First-principles data

We ran RPBE//rev-vdW-DF2 on F-precovered Mo(321) (10.8 F per nm²) with adsorbed SiH₄ (1.11 nm² cell) (remark: the same calculation in rev-vdW-DF2 missed its lab check on clean surfaces; the layer rearranges into a higher form than its reference, and a lower one may exist; an adsorbed state may be short-lived; it may split as it lands) and found that its Ead (negative = bound) is 0.15 eV.
We ran r2SCAN+rVV10//rev-vdW-DF2 on NH₃ adsorbed on the Ir(211) surface precovered with 1.8 × 10^14 CH₂CHCH₂/cm² (1.09 nm² cell) (remark: the same calculation in rev-vdW-DF2 missed its lab check on clean surfaces) and found that its Ead (negative = bound) is -1.27 eV and its change in adsorbate binding energy from the clean surface (positive = weakened, negative = strengthened) is 0.36 eV.
We ran RPBE//rev-vdW-DF2 on Cl-precovered Ru(0001) (5.9 Cl per nm²) with adsorbed HCOOH (1.02 nm² cell) (remark: the same calculation in rev-vdW-DF2 missed its lab check on clean surfaces) and found that its Ead (negative = bound) is -0.05 eV and its change in adsorbate binding energy from the clean surface (positive = weakened, negative = strengthened) is 0.14 eV.